{"compound": "InTeS", "space_group": "P2₁/c", "method": "r2SCAN+rVV10", "bulk modulus [GPa]": 30}
{"compound": "BaNd₂Mn₂O₇", "space_group": "I4/mmm", "method": "r2SCAN meta-GGA", "density [g/cm³]": 6.90, "energy above the lowest-energy combination of other phases [meV atom⁻¹]": 5, "DOS at the Fermi level [per eV per atom]": 0.08}